At the r2SCAN+D3(BJ) level, trigonal InSiTe₃ (P3̄1m) shows a cell parameter a of 7.074 angstrom and a cell parameter along the c axis of 7.213 angstrom.